Simulation summary

r²SCAN + transition-state theory with a kT/h prefactor predicts that a Si DB (Si_3 back-bonded) near SiO2/Si0.75Ge0.25(001), with Si0.75Ge0.25 strained to Si (0.8 Å into the Si0.75Ge0.25 from interface 2, total charge -1, reaction: Si-H + H in a bond of the channel → bare Si + H2) (remark: one path at one site in one model; the bonds that change differ from those named; the products have a lower arrangement; the same calculation in HSE06 missed its lab check) has a log10 of the backward rate constant in s⁻¹, including ZPE correction, at 125 °C of 8.7 and a log10 of the backward rate constant in s⁻¹, including ZPE correction, at 400 °C of 10.6.
HSE06 gives wz-ZnO with a cation-site Cd concentration of 4.17% (stress-free, one quasi-random Zn46Cd2O48 cell) (remark: not checked against measurements) an ε_11^S (static, ⊥ c) of 8.21 and a κ_33 (static, fixed strain) of 9.15.